* CaGe2O5 in P-1: TASK median optical transition energy E_med 12.18 eV
* In2AlGaO6 in Cm: r2SCAN+D3(BJ) median optical transition energy E_med 9.781 eV, E_mix (ref. InGaO3 and InAlO3, both Cmc21) 2.537 meV/atom
* CuInLaTlCl6 in R3, #146: DD-RSH-CAM median optical transition energy E_med 8.604 eV
* Al6N5P in R3: LAK median optical transition energy E_med 8.350 eV
* MgBa2H6 in P-3m1, #164: TASK median optical transition energy E_med 8.038 eV
* CdLiAgSiSe4 in I-4, #82: GW (G0W0@r2SCAN) median optical transition energy E_med 6.494 eV
* CaMgTe2Mo2O12 in P-4, #81: rev-vdW-DF2 median optical transition energy E_med 6.546 eV, E_mix (ref. MgTeMoO6 and CaTeMoO6, both P21212) -1.805 meV/atom
* TlLaIn2Cl6 in R3: HSE06+BSE (remark: doubtful) median optical transition energy E_med 5.682 eV
* SnIrTiNa in F-43m, #216: mBJ median optical transition energy E_med 2.905 eV
* orthorhombic ZrSrO3 in Pnma, #62: DFT-HSE06 median optical transition energy E_med 10.15 eV
* orthorhombic-II HfO2: DFT-r2SCAN median optical transition energy E_med 9.483 eV
* Ge4SeTe3 in Pm, #6: DFT-r2SCAN median optical transition energy E_med 1.388 eV
* AlGaInAsSb2 in P1, #1: HSE12 median optical transition energy E_med 4.242 eV
* In4HfSn2O12 in P1: r2SCAN+rVV10 median optical transition energy E_med 8.954 eV
* beta-cristobalite-type GeO2 in I-42d: M11-L median optical transition energy E_med 10.62 eV
* In3AlZn4N4O4 in P1, #1: N12-SX median optical transition energy E_med 8.110 eV